Computed values

With PBEsol, we obtain for LiCu2VSe3S in Cm a formation energy of -0.66 eV per atom.
Calculations on Ta₃Mo₄ in R3m with LDA (remark: doubtful: it includes the strain energy of another functional's geometry) yield a formation energy of -0.12 eV per atom.
Calculations on VTa₂NbC₄ in Cmmm with HSE06 yield a formation energy of -0.65 eV per atom.
Calculations on Au₆ZnCu₂ in P1̄ with PBEsol yield a formation energy of -0.10 eV per atom.
Calculations on Sc4Bi2AsTe in Cmmm with PBEsol yield a formation energy of -1.02 eV per atom.
Calculations on ordered Cd₀.₅Zn₁.₅SnO₄ in R3̄m with AM05 (remark: doubtful: it includes the strain energy of another functional's geometry) yield a formation energy of -1.35 eV per atom.
Calculations on Ca₃Al₂O₆ in I4/mmm with r2SCAN+D3(BJ) yield a formation energy of -3.31 eV per atom. When Ca3Al2O6 (Pa-3) is measured, the formation enthalpy is -861 kcal/mol (298 K).
Calculations on Sc₂Au₂CdCu in I4/mmm with r2SCAN yield a formation energy of -0.57 eV per atom.
Calculations on SnHfSSe₃ in P3m1 with LDA (remark: doubtful: it includes the strain energy of another functional's geometry) yield a formation energy of -0.86 eV per atom.
With r2SCAN+rVV10+SOC, we obtain for ZrSn₃S₇Se in P3m1 a formation energy of -0.89 eV per atom.
With r2SCAN, we obtain for In₂AlN₂As in P3m1 a formation energy of -0.26 eV per atom.
With GAM, we obtain for RhGaS in Pmn2₁ a formation energy of -0.27 eV per atom.
Calculations on CsSnSb in P3m1 with PBEsol+D3 yield a formation energy of -0.37 eV per atom.
With r2SCAN+D3(BJ)-ATM, we obtain for ordered Mg₀.₄Zn₀.₂Cd₀.₄S₀.₄Te₀.₆ in Cm (remark: doubtful: it includes the strain energy of another functional's geometry) a formation energy of -0.87 eV per atom.
Calculations on MgYCuZn in F4̄3m with SCAN (remark: doubtful: it includes the strain energy of another functional's geometry) yield a formation energy of -0.34 eV per atom.
Calculations on MgCd4O5 in I-4 with HSE06 (remark: doubtful: it includes the strain energy of another functional's geometry) yield a formation energy of -1.36 eV per atom.
Calculations on Sr₄As₂HBr in R3̄m with PBEsol yield a formation energy of -1.23 eV per atom.
Calculations on Mo₃Ni₂ in C2/m with OFR2 (remark: doubtful: it includes the strain energy of another functional's geometry) yield a formation energy of -0.02 eV per atom.
With AM05, we obtain for ordered Cd₀.₅Mg₀.₅S₀.₂₅Te₀.₇₅ in P3m1 (remark: doubtful: it includes the strain energy of another functional's geometry) a formation energy of -0.66 eV per atom.
With PET-MAD-S 1.6 (machine-learned potential), we obtain for ordered GaP₀.₆Sb₀.₄ in R3m a formation energy of -0.33 eV per atom.
With PBEsol, we obtain for ScNi₃Al₄ in Im3̄m a formation energy of -0.32 eV per atom.
Calculations on Ba2AgAs in R3m with PET-OMat-S (machine-learned potential) yield a formation energy of -0.69 eV per atom.
Calculations on Ca2PtB in R3m with HSE06 (remark: doubtful: it includes the strain energy of another functional's geometry) yield a formation energy of -0.42 eV per atom.
With HSE06, we obtain for BeB2C2 in Pnnm a formation energy of 0.00 eV per atom.
With r2SCAN, we obtain for Mo₂Al in P3̄m1 a formation energy of -0.19 eV per atom.
With r2SCAN, we obtain for SnPtSe₄ in Imma a formation energy of -0.45 eV per atom.
Calculations on Na₂CdI₄ in Cmmm with r2SCAN+D4 yield a formation energy of -1.34 eV per atom.
Calculations on YPt₂Ge₂ in I4/mmm with r2SCAN yield a formation energy of -0.87 eV per atom.
Calculations on AgBS2 in C2/c with PBEsol yield a formation energy of -0.27 eV per atom.
With PET-OMAD-S (machine-learned potential), we obtain for CsZnAs in P4/nmm a formation energy of -0.43 eV per atom.
With r2SCAN, we obtain for Mg₂Cd₄TeSSe₄ in C2/m a formation energy of -0.86 eV per atom.
With HSE06, we obtain for Sn₄CGe₃ in P3m1 a formation energy of 0.48 eV per atom.